Simulation summary

| crystal | system | method | remark | intensity-weighted mean harmonic frequency [cm⁻¹] | harmonic vibrational frequency upon H-to-D isotopic substitution [cm⁻¹] |
|---|---|---|---|---|---|
| a-SiO₂ surface at a coverage of 4.1 OH/nm² | band of the symmetric Si-O stretch of O bonded to two Si (mixed with the skeletal bend at Si bonded to C, Cl and two O; the higher in wavenumber of 2 such; 3 modes per cell) at the reacting site after the step O-H* + O-Si(nPr)Cl2* → (O)2Si(nPr)Cl* + HCl (earlier: Si(nPr)Cl3 binds at O-H and loses Cl as HCl), cell area 1.5 nm² | r2SCAN+rVV10 | such values missed their lab check in r2SCAN+rVV10; one small patch, and a learned potential made the glass; the product may have lower forms; less sure, as it couples to atoms that were held | 804 | 738 |